At the GGA-PBEsol level, the (0001) surface of TiCo3 (space group P63/mmc) (18.5 Å film) shows a magnetization M of 0.69 μB per atom.

At the rVV10 level, a free-standing 2D crystal of Hf2Zr2VSe10 (space group C2/m, #12) (thickness 1 layer) shows a magnetization M of 0.08 μB per atom.